We ran r2SCAN molecular dynamics on the recoil ejection of MoF from the surface of F/Mo(100) at a coverage of 5.1 atoms/nm² (MoF with its shared ligands kicked outward normal to the surface, its Mo bonded to 9 surface Mo atoms and its F atoms making 1 bonds to surface Mo, Mo 1.48 Å under the uppermost atom, 0.79 nm², 0 K, one run at 7.331 eV recoil) and found that its net spin moment inside the atomic spheres of the MoF at 15.75 fs is 1.75 μB, its net spin moment inside the atomic spheres of the MoF at 32.95 fs is 2.98 μB, its net spin moment inside the atomic spheres of the MoF at 52.31 fs is 3.45 μB, its net spin moment inside the atomic spheres of the MoF at 75.2 fs is 3.76 μB, its net spin moment inside the atomic spheres of the MoF at 104.62 fs is 3.77 μB and its net spin moment inside the atomic spheres of the MoF at 140.58 fs is 3.92 μB.